First-principles data

## polar orthorhombic (Pca21) Hf0.5Zr0.5O2 with La on 12.5% of the cation sites, Ge on 6.25% of the cation sites and compensating vacancies on 3.12% of the O sites, stress-free, one quasi-random Hf13Zr13La4Ge2O62 cell
r²SCAN+rVV10 results
mass density: 7.737 g/cm³
effective polar-mode frequency: 279 cm^-1

## orthorhombic Pca2_1 ZrO2 with Y and Sc on 3.12% and 3.12% of the cation sites and compensating V_O on 1.56% of the O sites, fully relaxed Zr30YScO63 supercell, one special quasi-random structure
r²SCAN+rVV10 results
mass density: 5.902 g/cm³
effective polar-mode frequency: 303 cm^-1

## Al5Mo in R-3c, antisite disorder, long-range atomic order -0.01, ordered limit 1, random limit 0
DFT (PBEsol) results
remark: a cell changed shape, which a film might not allow
ρ: 4.11 g/cm³
relative volume difference from the pristine crystal with the same number of sites (uncertain by 0.5 percentage points or more): 2.6 %

## La-doped monoclinic Hf0.5Zr0.5O2 (P21/c) with La on 6.25% of cation sites and charge-compensating vacancies on 1.56% of O sites, -3% biaxial strain relative to the polar phase's (111) plane, lowest-energy orientation for this phase, one Hf15Zr15La2O63 SQS cell
r²SCAN+rVV10 results
mass density: 8.080 g/cm³
effective polar-mode frequency: 329 cm^-1

## monoclinic (P21/c) ZrO2 with Be on 3.12% of the cation sites and compensating vacancies on 1.56% of the O sites, clamped to the polar phase's (111) plane at +2% biaxial strain, in its own lowest orientation, one quasi-random Zr31BeO63 cell
r²SCAN+rVV10 results
mass density: 5.881 g/cm³
effective polar-mode frequency: 337 cm^-1

## Cd-doped wurtzite ZnO with Cd on 8.33% of cation sites, fully relaxed Zn44Cd4O48 supercell, one special quasi-random structure
r²SCAN+rVV10 results
mass density: 5.894 g/cm³
effective polar phonon wavenumber perpendicular to c: 398 cm^-1
effective frequency of polar phonons polarised along c: 375 cm^-1

## Sc-doped monoclinic HfO2 (P21/c) with Sc on 6.25% of cation sites and charge-compensating vacancies on 1.56% of O sites, +1% biaxial strain relative to the polar phase's (001) plane, lowest-energy orientation for this phase, one Hf30Sc2O63 SQS cell
r²SCAN+rVV10 results
mass density: 9.729 g/cm³
effective polar-mode frequency: 338 cm^-1

## HfN in Fm-3m, randomly placed H atoms on N sites, defect-to-lattice-site ratio 12.0:100, corresponding to 24% of the nitrogen positions
DFT (PBEsol) results
ρ: 13.9 g/cm³
relative volume difference from the pristine crystal with the same number of sites (uncertain by 0.5 percentage points or more): -0.1 %

## polar orthorhombic (Pca21) ZrO2 with Y on 6.25% of the cation sites and compensating vacancies on 1.56% of the O sites, (001) film at +3% biaxial strain, one quasi-random Zr30Y2O63 cell
r²SCAN+rVV10 results
mass density: 5.695 g/cm³
effective polar-mode frequency: 267 cm^-1

## polar orthorhombic (Pca21) Hf0.5Zr0.5O2 with Y on 6.25% of the cation sites and compensating vacancies on 1.56% of the O sites, (111) film at 0% biaxial strain, one quasi-random Hf15Zr15Y2O63 cell
r²SCAN+rVV10 results
mass density: 8.013 g/cm³
effective polar-mode frequency: 303 cm^-1

## Zr-doped monoclinic HfO2 (space group P21/c), 50% of cation sites, with the dopants filling adjacent cation planes one after another normal to the b axis of the polar phase, supercell of Hf16Zr16O64, σ_ij = 0 for all components
r²SCAN+rVV10 results
mass density: 8.000 g/cm³
effective polar-mode frequency: 348 cm^-1

## ZrN in Fm-3m, randomly placed Si atoms on Zr sites, defect-to-lattice-site ratio 12.0:100, corresponding to 24% of the zirconium positions
DFT (PBEsol) results
remark: the lattice partly rebuilt itself on relaxing
ρ: 6.54 g/cm³
relative volume difference from the pristine crystal with the same number of sites (uncertain by 0.5 percentage points or more): -3.3 %

## wurtzite-type GaN with zinc substituted on 8.33% and silicon on 8.33% of the cation sites, fully relaxed Ga40Zn4Si4N48 supercell, one special quasi-random structure
r²SCAN+rVV10 results
mass density: 5.941 g/cm³
effective polar phonon wavenumber perpendicular to c: 551 cm^-1
effective frequency of polar phonons polarised along c: 528 cm^-1

## Sc-doped wurtzite AlN with Sc on 16.7% of cation sites, (0001) film, -3% epitaxial strain, one Al40Sc8N48 SQS supercell
r²SCAN+rVV10 results
mass density: 3.463 g/cm³
effective polar phonon wavenumber perpendicular to c: 678 cm^-1
effective frequency of polar phonons polarised along c: 608 cm^-1

## ZrO2:Ba,Ta (3.12 and 6.25 cat%, respectively) in the monoclinic P21/c phase, fully relaxed Zr29Ta2BaO64 supercell, one special quasi-random structure
r²SCAN+rVV10 results
mass density: 6.145 g/cm³
effective polar-mode frequency: 335 cm^-1

## orthorhombic Pca2_1 ZrO2 with La and Si on 6.25% and 3.12% of the cation sites and compensating V_O on 1.56% of the O sites, fully relaxed Zr29La2SiO63 supercell, one special quasi-random structure
r²SCAN+rVV10 results
mass density: 5.940 g/cm³
effective polar-mode frequency: 262 cm^-1